compound, symmetry, case, theory, remark, result
antipolar orthorhombic (Pbca) ZrO2 with Ge on 6.25% of cation sites and uncompensated O vacancies on 3.12% of O sites, -, "zero pressure, one Zr30Ge2O62 SQS", r²SCAN+rVV10, not checked against measurements, "energy difference from the polar Pca2_1 phase, E − E(Pca2_1) -5.0 meV per formula unit"
"Hf0.5Zr0.5O2 (polar orthorhombic, No. 29) doped with Y on 6.25% of cation sites and F on 3.12% of anion sites", -, "zero pressure, one Hf15Zr15Y2O62F2 SQS", r²SCAN+rVV10, -, Y effective coordination number 6.9; mean bond length around Y 2.251 Å; Hf effective coordination number 6.8; mean bond length around Hf 2.134 Å; Zr effective coordination number 6.7; mean bond length around Zr 2.145 Å
gas-phase dissociative ionization e⁻ + Ti(NH2)2(NMe2)2 → Ti(NH2)(NMe2)2 + NH2⁺ + 2 e⁻, -, -, ωB97M-V//ωB97X-D3(BJ), not checked against measurements, thermodynamic threshold (T = 0 K) 14.77 eV
gas-phase dissociation nBuNH2⁺ → CH3CH2CH2CHNH2⁺ + H, -, parent molecule: butylamine, ωB97M-V//ωB97X-D3(BJ), not checked against measurements, dissociation energy (T = 0 K) 0.75 eV
t-Hf0.5Zr0.5O2:Gd (P42/nmc) with 12.5% Gd on the cation sublattice and 3.12% charge-compensating V_O on the O sublattice, -, "polar-phase (001) in-plane lattice, ε∥ = 0%, this phase in its lowest-energy epitaxial orientation, single quasirandom Hf14Zr14Gd4O62 supercell", r²SCAN+rVV10, "the tetragonal cell is distorted, and is tetragonal only on average", O effective coordination number 3.4; mean bond length around O 2.167 Å
Ge (Fd-3m) with P on 3.12% of the Ge sites (1.4×10²¹ cm⁻³), -, "periodic array of neutral dopants, at the undoped r2SCAN lattice, no spin-orbit coupling, conduction band edge taken at L", HSE06 on r²SCAN geometries, this method missed its lab check, "increase in the optical gap ΔEg,opt (undoped host, rigid bands, equal electron density) 0.596 eV; rigid-band electron optical effective mass of the undoped host at equal carrier density 0.203 m_e; unscreened ħω_p (undoped host, rigid bands, same electron concentration) 3.05 eV"
isolated system of one neutral oxygen atom and one neutral iodine atom, -, "interaction energy as a fraction of the bare internuclear repulsion, lowest state identified", scalar-relativistic r²SCAN, not checked against measurements, V(r)/[Z₁Z₂e²/(4πε₀r)] at a separation of 1.1 Å 0.00740; V(r)/[Z₁Z₂e²/(4πε₀r)] at a separation of 1.2 Å 0.00446; V(r)/[Z₁Z₂e²/(4πε₀r)] at a separation of 1.3 Å 0.00245; V(r)/[Z₁Z₂e²/(4πε₀r)] at a separation of 1.4 Å 0.00111; V(r)/[Z₁Z₂e²/(4πε₀r)] at a separation of 1.5 Å 0.000240; V(r)/[Z₁Z₂e²/(4πε₀r)] at a separation of 1.6 Å -0.000302
near-interfacial Si DB (three back bonds to O) with added Cl in a stack of SiO2 on {0001}-oriented 4H-SiC, -, "4.6 Å deep in amorphous SiO2 measured from interface 1, SiO2 on the (0001) Si face of 4H-SiC", HSE06, one site in one model, "net spin moment, q = 0 0.00 μB; distance from the Cl atom to its nearest bonded neighbor, Si, in the 0 charge state 2.014 Å; IAO atomic charge of Cl for the defect in charge state 0 -0.27 e"
the gas-phase ion-pair formation e⁻ + CH2ClCH2Cl → CH2ClCH2⁺ (rearranged) + Cl⁻ + e⁻, -, "parent molecule: 1,2-dichloroethane", ωB97M-V//ωB97X-D3(BJ), not checked against measurements, thermodynamic threshold (T = 0 K) 7.54 eV
hydroxylated m-ZrO2(-111) slab with 4.5 bridge-bonded OH per nm² of surface, -, "surface Zr atom (bonded to 6 O; 1.4 Å below the adsorbate-free surface's top heavy atom) beside intact adsorbed acetic acid, coverage = 0.75/nm2", PBEsol ΔSCF on r²SCAN+rVV10 geometries, "its lab check passed, but had no case like this; its calibration, in a metal, may not carry over; at best metastable, as a reacted form is lower; a bond of the surface opens; less sure for a transition metal in a compound", binding energy Eb of the zirconium 3d5/2 level with respect to the vacuum level of the surface without adsorbates (calibrated to one measured line) 186.07 eV
nitrogen in-diffusion at Ru(0001), -, "N coverage 5.2 nm⁻² (3 per cell), least strongly bound atom, lowest-energy adsorption site → lowest-energy subsurface site (depth ≤ 2.15 Å), others stay on the surface", rev-vdW-DF2 + harmonic transition-state theory, not checked against measurements, log10 of the rate coefficient in 1/s at 200 °C -16.1; log10 of the rate coefficient in 1/s at 300 °C -11.0; log10 of the rate coefficient in 1/s at 400 °C -7.5
amorphous SiO2 of low density, -, "one He atom, at one cell's bottleneck, in a ring of 9 Si and 9 O atoms, centred 2.86 Å from the nearest atom of the undisturbed glass, closest contact He to O 2.88 Å", r²SCAN+rVV10, not checked against measurements; the glass is a bond-switching model, "permeation energy barrier ΔE_perm (top of the easiest pathway through the glass, with the free gas as zero) -0.01 eV; migration energy Em (deepest site to the peak of the lowest-barrier path across the glass) 0.03 eV; ΔZPE (permeation barrier) 0.02 eV"
loss of I⁻ from RuOI2 on gas-phase electron attachment to leave neutral RuOI, -, -, B2GP-PLYP-D3(BJ)//ωB97X-D3(BJ), not checked against measurements; a ground state's spin is unsure, thermodynamic threshold (T = 0 K) -0.08 eV
CNH adsorbed on Rh(111), -, -, rev-vdW-DF2, this method missed its lab check, "formation energy relative to CH4(g), NH3(g) and H2(g) 1.48 eV"
substitutional F at the O site in a-InGaZnO with In:Ga:Zn = 5:1:3, -, "oxygen position formerly bound to one zinc (2.06 Å) and three indium atoms (2.09, 2.12, 2.46 Å)", HSE06, a learned potential made the glass; not checked against measurements; one site in one model; in a larger cell the conduction band may take its electrons, trap depth Ec − Et (+1/-1) -0.92 eV
wurtzite aluminum nitride, "P6_3mc, hexagonal", "nitrogen antisite on the aluminum site (N(Al)), μ_tot(q = -3) = 1 μB, μ_tot(q = -4) = 0 μB, q = -3 in a metastable atomic configuration", HSE06, an unsure charge correction, trap level Et − Ev (-3/-4) 5.10 eV; trap depth Ec − Et (-3/-4) 0.50 eV
"InGaZnO4 (amorphous, low density, 5.53 g/cm³)", -, "O atom (bonded to 2 In and 1 Zn at 1.97 to 2.07 Å), quenched sample no. 8, free of defects", LAK on r²SCAN geometries, such values missed their lab check; a learned potential made the glass, electric quadrupole coupling constant C_Q of the O-17 nucleus 4.63 MHz
free-standing (101) slab of polar orthorhombic (Pca21) HfO2 with 8 cation layers, -, "P ∥ c, 1 H2O(ads) per face, 36 Å² cell", r²SCAN+rVV10, not checked against measurements; it may have no barrier to the lower form; only metastable, percentage change from bulk in the separation of cation layers 1 and 2 (labelled from the positively polarised face) -17.1 %; percentage change from bulk in the separation of cation layers 2 and 3 (labelled from the positively polarised face) 6.6 %; percentage change from bulk in the separation of cation layers 3 and 4 (labelled from the positively polarised face) -0.5 %; percentage change from bulk in the separation of cation layers 4 and 5 (labelled from the positively polarised face) 2.3 %; percentage change from bulk in the separation of cation layers 5 and 6 (labelled from the positively polarised face) 1.7 %; percentage change from bulk in the separation of cation layers 6 and 7 (labelled from the positively polarised face) 5.2 %
hydroxylated anatase TiO2 (001) facet with 4.7 singly coordinated OH groups per nm², -, "surface O atom (bonded to Ti, and to Ti of the adsorbate; level with the adsorbate-free surface's top heavy atom) beside the adsorbed product of the step O-Ti(NMe2)3* + H2O → O-Ti(NMe2)2(OH)* + HNMe2 (earlier: Ti(NMe2)4 binds at O-H and loses NMe2 as HNMe2), coverage = 0.78/nm2", HSE06 ΔSCF on r²SCAN+rVV10 geometries, "its lab check passed, but had no case like this; the real surface's full reconstruction is left out; the product may have lower forms", binding energy Eb of the oxygen 1s level with respect to the vacuum level of the surface without adsorbates (calibrated to one measured line) 535.34 eV; oxygen 1s core-electron binding energy shift (ΔCEBE) from the same level in the substrate -0.42 eV
"GaN(0001) surface with 3/4 ML NH2 and 1/4 ML NH3 atop Ga, after substitution of F for 5.7 NH2 per nm²", -, "removal of one surface atom as GaF3(g), lateral cell area of 1.05 nm²", RPBE//r²SCAN+rVV10, not checked against measurements; an upper bound; the polar slab has an unscreened field, "E_rem, lowest value among the sites found, any ligands sourced from the surface 6.14 eV"
Li4Ba3Bi4, Immm, "r2SCAN structure, axes a < b < c", r²SCAN + spin-orbit coupling + Boltzmann transport with a constant mean free path, "the same calculation in r2SCAN missed its lab check; without dispersion, so weakly bound layers or chains may lie too far apart; so anisotropic that a polycrystal's value can lie far from the mean", initial slope dρ_H/dB of the ordinary Hall resistivity for B ∥ a at 295 K (negative if electron-like) 15.3 ×10⁻¹⁰ m³/C; ordinary Hall coefficient for B ∥ b and ωcτ ≪ 1 at 295 K (RH < 0 for electrons) 106 ×10⁻¹⁰ m³/C; normal Hall coefficient at 295 K in a weak magnetic field parallel to c (negative for n-type conduction) -14.6 ×10⁻¹⁰ m³/C; directional mean of the ordinary Hall coefficient for ωcτ ≪ 1 at 295 K (RH < 0 for electrons) 35.6 ×10⁻¹⁰ m³/C
polar orthorhombic HfO2 (space group 29) with cation-site Ba at 3.12% and compensating O vacancies on 1.56% of the O sublattice, -, "(001)-oriented film at -2% epitaxial strain, biaxial, one Hf31BaO63 special quasirandom structure, uniform switching in which polar layers become spacers and vice versa", LDA, the same calculation in r2SCAN+rVV10 missed its lab check; real films switch at far lower fields, "ideal coercive field from the steepest point of the switching energy profile, forward 16.6 MV/cm; Ec,int from the path's maximum slope, backward direction 14.1 MV/cm"
MoSi2 (molybdenum disilicide), "I4/mmm, tetragonal", "suspended (001)-oriented film, 3.13 nm in thickness,, 24-atomic-layer slab, both surfaces Si-terminated, unrelaxed spacing of 1.29 Å to the subsurface Mo layer, T = 300 K, transport along [110]", r²SCAN, not checked against measurements, conductance per unit width in the ballistic limit (Fermi energy shifted by -0.2 eV) 7.38 G₀/nm; conductance per unit width in the ballistic limit (Fermi energy shifted by -0.1 eV) 6.38 G₀/nm; conductance per unit width in the ballistic limit (Fermi energy shifted by +0.1 eV) 7.49 G₀/nm; conductance per unit width in the ballistic limit (Fermi energy shifted by +0.2 eV) 7.94 G₀/nm
"initially bare Si0.5Ge0.5(100), with buckled dimers (p(2×2)), after adsorbing 8.2 F per nm²", -, "reaction F(g) → F(surface), lateral cell area of 1.23 nm²", r²SCAN+rVV10, "this method missed its lab check on metals; a rebuilt layer, which a real surface needn't reach; one random arrangement of the alloy", "coverage-averaged reaction energy, 0 → this coverage -5.40 eV"